Calculated properties

According to r2SCAN, pseudocubic Si<sub>3</sub>P<sub>4</sub> in P-43m (biaxially strained by +1.5% in the (110) plane, cell otherwise fixed) has an energy relative to the unstrained cell of 5.164 meV/atom and a mean in-plane stress, positive in tension of 2.913 GPa.

At the HISS level, Zn<sub>2</sub>Hg<sub>2</sub>MgSe<sub>5</sub> in I-4m2 (remark: without LO-TO splitting) shows a top optical phonon of 323 cm⁻¹.

At the r²SCAN+rVV10 level, SbSBr in P3m1 shows an energy of formation of -0.56 eV per atom.

According to r2SCAN, Cd3Zn2Se2Te3 in Imm2 (-2% biaxial strain in the (010) plane) has a volume of 29.2 Å³ per atom.